crystal & symmetry & theory & result & experimental value \\
\hline
Ca2GaSbO6 & P21/c & r2SCAN, averaged at 300 K & mean hole mass 2.85 mₑ & - \\
CrMnLa2O6 & C2/m & r2SCAN, averaged at 300 K & mean hole mass 1.51 mₑ & - \\
barium hydride iodide & P4/nmm & r2SCAN+rVV10, averaged at 300 K & mean hole mass 0.81 mₑ & - \\
Sn2HgS5 & P2_1/m & r2SCAN+rVV10, averaged at 300 K & mean hole mass 1.04 mₑ & - \\
Sr3Sc2O5I2 & I4/mmm & r2SCAN+rVV10, averaged at 300 K & mean hole mass 1.22 mₑ & - \\
AlMgLuC2 & P3m1 & r2SCAN, averaged at 300 K & mean hole mass 0.49 mₑ & - \\
CaTl2O2 & P-3m1 & r2SCAN, averaged at 300 K & mean hole mass 1.74 mₑ & - \\
TaKTe2 & P-6m2 & a calculation of effective masses (r2SCAN on HSE06+D3's structure, without spin-orbit coupling) & mean hole mass 0.49 mₑ; density-of-states mass of the electrons 2.79 mₑ; electron mass in the lightest direction 0.50 mₑ; electron mass in the heaviest direction 1.01 mₑ; electrons' distance to the next band at their edge 1.05 eV; density-of-states mass of the holes 1.29 mₑ & - \\
lead(II) oxide & Pbcm & r2SCAN, averaged at 300 K & mean hole mass 2.301 mₑ & - \\
HgMgSe2 & P-4m2 & r2SCAN+rVV10, averaged at 300 K & mean hole mass 0.85 mₑ & - \\
LiSbS2 & Fd-3m & r2SCAN, averaged at 300 K & mean hole mass 1.18 mₑ & - \\
HgAgSBr & Pmma & r2SCAN+D4, averaged at 300 K & mean hole mass 1.68 mₑ & - \\
RhPoBr & C2/m & r2SCAN+rVV10, averaged at 300 K & mean hole mass 0.99 mₑ & - \\
vacancy-ordered double perovskite potassium hexachlorohafnate & - & r2SCAN+rVV10, averaged at 300 K & mean hole mass 1.83 mₑ & - \\
RhSeCl & P6_3mc & r2SCAN+rVV10, averaged at 300 K & mean hole mass 1.90 mₑ & - \\
AgKTe2 & P4/mbm & r2SCAN, averaged at 300 K & mean hole mass 0.93 mₑ & - \\
SnHfSrRaO6 & Pmmm & a calculation of effective masses (r2SCAN on HSE06's structure, without spin-orbit coupling) & mean hole mass 2.05 mₑ; density-of-states mass of the electrons 0.36 mₑ; electron mass in the lightest direction 0.31 mₑ; electron mass in the heaviest direction 0.48 mₑ; electrons' distance to the next band at their edge 1.12 eV; density-of-states mass of the holes 5.14 mₑ & - \\
Mg4Li2O5 & P-3m1 & a calculation of effective masses (r2SCAN on HSE06's structure, without spin-orbit coupling) & mean hole mass 3.01 mₑ; density-of-states mass of the electrons 0.42 mₑ; electron mass in the lightest direction 0.42 mₑ; electron mass in the heaviest direction 0.45 mₑ; electrons' distance to the next band at their edge 1.60 eV; density-of-states mass of the holes 5.26 mₑ & - \\
silver sulfide & Cmcm & r2SCAN+rVV10, averaged at 300 K & mean hole mass 0.522 mₑ & Ag2S (α, monoclinic, P21/c): hole mass 7.8 m_e (density-of-states) \\
CrInO3 & R3c & r2SCAN+U+rVV10, averaged at 300 K & mean hole mass 3.31 mₑ & - \\
MnBr2 & Pnnm & r2SCAN+U+rVV10, averaged at 300 K & mean hole mass 1.19 mₑ & - \\
AuCuNa4Sb2 & Pnnm & r2SCAN+rVV10, averaged at 300 K & mean hole mass 0.49 mₑ & - \\
Li4Pb2Si3O12 & R-3c & r2SCAN, averaged at 300 K & mean hole mass 3.33 mₑ & - \\
delafossite copper scandium oxide & R-3m & r2SCAN, averaged at 300 K & mean hole mass 2.23 mₑ & - \\
CuLi3Cl4 & Pm-3m & r2SCAN+rVV10, averaged at 300 K & mean hole mass 1.04 mₑ & - \\
HfBaN2 & P4/nmm & r2SCAN, averaged at 300 K & mean hole mass 0.84 mₑ & - \\
CdLiO & R-3m & a calculation of effective masses (r2SCAN on HSE06's structure, without spin-orbit coupling) & mean hole mass 0.46 mₑ; density-of-states mass of the electrons 0.82 mₑ; electron mass in the lightest direction 0.15 mₑ; electron mass in the heaviest direction 1.03 mₑ; electrons' distance to the next band at their edge 2.46 eV; density-of-states mass of the holes 2.05 mₑ & - \\
In2ScNaCl6 & Fm-3m & r2SCAN+rVV10, averaged at 300 K & mean hole mass 1.00 mₑ & - \\
half-Heusler BiCoZr & - & r2SCAN+rVV10, averaged at 300 K & mean hole mass 1.26 mₑ & - \\
As2Te2Se & R-3m & r2SCAN, averaged at 300 K & mean hole mass 0.28 mₑ & - \\
Fe2BaSe4 & I4/m & r2SCAN, averaged at 300 K & mean hole mass 1.47 mₑ & - \\
bismuth tantalate & C2/c & r2SCAN, averaged at 300 K & mean hole mass 0.81 mₑ & - \\